Computed values

compound, symmetry, theory, result, observed
nickel sulfate, "Cmcm, no. 63", r²SCAN+U+rVV10, theoretical minimum direct band gap 3.98 eV, -
CrB-type nickel monoboride, -, r²SCAN+rVV10, volumetric mass density 7.35 g/cm³; signed distance to the hull of all other phases (positive above) 1 meV atom⁻¹; cohesive energy of the solid 5.86 eV/atom; total DOS at the Fermi energy 0.26 per eV per atom, density = 7.13 g/cm³ (CrB type)